First-principles data

[DFT-r2SCAN] α-lead orthovanadate (C2), point defect Bi_{Pb} (8-fold site), 1 in 6: net spin magnetization integrated over the cell = 1 μB, maximum local spin moment = 0.291 μB
[PBEsol+D3(BJ)] tin dioxide (SnO2), point defect P_{O} in a sheet, 12.5% P: net spin magnetization integrated over the cell = 1 μB, maximum local spin moment = 0.564 μB
[DFT-PBEsol] strontium palladium oxide Sr2PdO3 (Immm), point defect Fe_{Pd}, 1 in 5 (remark: doubtful: the moment doesn't fit the electron count, so bands are partly filled on this k-mesh): net spin magnetization integrated over the cell = 3.778 μB, maximum local spin moment = 2.490 μB
[PBEsol+D3(BJ)] hexagonal cadmium sulfide, point defect Br_{S}, 25% Br (remark: doubtful): net spin magnetization integrated over the cell = 0.000 μB, maximum local spin moment = 0.000 μB
[DFT-HSE06] MoSTe (P-3m1), neutral point defect Te_{Mo}, under +3% of biaxial strain in the (0001) plane (on the ordered crystal's own axes), 24-atom cell (remark: doubtful: the moment doesn't fit the electron count, so bands are partly filled on this k-mesh): net spin magnetization integrated over the cell = 0.528 μB, maximum local spin moment = 0.067 μB
[DFT-PBEsol] rhombohedral perovskite BiAlO3, point defect Cd_{Al}, 1 in 8: net spin magnetization integrated over the cell = 0.997 μB, maximum local spin moment = 0.158 μB
[DFT-PBEsol] Ge2PBr, point defect Li_{Ge} (3-fold site) in a sheet, 12.5% Li (remark: doubtful): net spin magnetization integrated over the cell = 0.250 μB, maximum local spin moment = 0.035 μB
[LAK] magnesium zinc oxide Mg5ZnO6 (C2/m), point defect N_{O} (next to 5 Mg and 1 Zn), 16.7% N: net spin magnetization integrated over the cell = 1 μB, maximum local spin moment = 0.560 μB
[DFT-PBEsol] Mg3ZnF8 (C2/m), Na substituting for Mg (site 2 of 2), 8.33% Na: net spin magnetization integrated over the cell = 1 μB, maximum local spin moment = 0.110 μB
[DFT-PBEsol] CdSbS2Br (C2/m), neutral point defect V_{Sb}, 30-atom cell (remark: doubtful: the moment doesn't fit the electron count, so bands are partly filled on this k-mesh): net spin magnetization integrated over the cell = 0.840 μB, maximum local spin moment = 0.057 μB
[DFT-PBEsol] titanium vanadium oxide TiVO4 (P1), neutral point defect Vac_{V}, 36-atom cell: net spin magnetization integrated over the cell = 0.993 μB, maximum local spin moment = 0.274 μB
[DFT-PBE] CoAl (P213), neutral Al-on-Co antisite, 32-atom cell (remark: doubtful): net spin magnetization integrated over the cell = 3.022 μB